Computed values

gas-phase ion-pair formation e⁻ + 2-C4F6 → CF3CC⁻ + CF3⁺ + e⁻, parent molecule: hexafluoro-2-butyne | ωB97M-V//ωB97X-D3(BJ) (remark: not checked against measurements) | thermochemical threshold Eth(0 K) 10.23 eV
a free-standing (11-20) film of 3 cation layers cut from wurtzite (P63mc) GaN, bare | r²SCAN on r²SCAN+rVV10 geometries (remark: not checked against measurements) | γ_surf (mean of both faces) 2.05 J/m^2 | ΔE vs. bulk WZ (P63mc) 1221.0 meV per cation | abs. face-to-face vacuum-level offset 0.00 eV